Task: estimate the r²SCAN result for InPd8Sb2 (C2/m).
Answer: states at Fermi level with spin-orbit coupling 0.37 per eV per atom

Task: estimate the r²SCAN result for Mg2FeIr5B2 (P4/mbm).
Answer: states at the Fermi level per eV per atom of its element (Fe 3d) 0.43, states at the Fermi level per eV per atom of its element (Ir 5d) 0.28 and states at the Fermi level per eV per atom of its element (B 2p) 0.16